Simulation summary

monoclinic Mn2O4B (#14) was studied in r2SCAN+U, where its mean Bader charge (Mn) equals 1.71 e, its mean Bader charge (B) equals 2.41 e and its mean Bader charge (O) equals -1.46 e.